Simulation summary

Q: What does HSE give for an O DB back-bonded to one Si near SiO2/Si(001), structure model 3 (5.3 Å into the amorphous SiO2 from interface 1, total charge 0, reaction: O-H + H′2 → O-H′ + HH′) (remark: one path at one site in one model; the products have a lower arrangement; this method missed its lab check)?
A: The EFS relative to isolated neutral passivated site + H2(g) is 0.07 eV.